According to r2SCAN+rVV10, the niobium trialuminide(111) surface [Pm3̄m, no. 221] has a surface energy of 1.0 J/m^2.

At the r2SCAN meta-GGA level, Mg3WO6 [R-3] shows a V/N of 11 Å³/atom.

At the r2SCAN meta-GGA level, trilithium tantalate [P2/c, no. 13] shows a bulk modulus B0 of 101 GPa.

At the r2SCAN, for the best-conducting or the mean polarisation level, strontium digallide [P6/mmm, no. 191] (remark: above a zero of ε1 at 1.33 eV that is too damped to count) shows a lowest plasmon resonance energy (max-conductivity or avg. polarization) of 11.76 eV.

According to r2SCAN meta-GGA, the neodymium scandium oxide(001) surface [Pnma, no. 62] has a surface energy of 1.5 J/m^2.

According to PBEsol, harmonic, NiSbAs [Pmn2₁, no. 31] (element: Sb) has a minimum PBEsol ω_opt at Γ (< 0 if imaginary) of 95 cm-1, a highest Γ-point phonon frequency without LO-TO splitting (PBEsol) of 269 cm-1, a lowest phonon frequency at cell-doubling q-points (PBEsol, negative if imaginary) of 58 cm-1, a GGA-PBEsol frequency of the leading phonon instability (negative, 0 if absent) of 0 cm-1, a highest phonon frequency calculated with PBEsol of 269 cm-1 and an average phonon wavenumber in GGA-PBEsol of 168 cm-1.

At the r2SCAN meta-GGA level, YTa₂N₄ [Pnma, no. 62] shows a bulk modulus B0 of 244 GPa.

According to r2SCAN meta-GGA, the ScHf₂C₃(101̄3) surface [P3̄m1, no. 164] has a surface energy of 2.2 J/m^2.

According to HSE06 hybrid DFT, Cd₂Si₂SbAs₃ [C2, no. 5] has a V/N of 25 Å³/atom.

According to r2SCAN meta-GGA, InSn₂S₄ [R3̄m, no. 166] has a magnetization M of 0.0 μB per atom.

According to r2SCAN+rVV10, the aluminium trichloride(111̄) surface [C2/m, no. 12] has a surface energy of 0.1 J/m^2.

At the HSE06+D3 level, HgCdTe₂ [R3m, no. 160] shows a theoretical energy gap of 0.7 eV.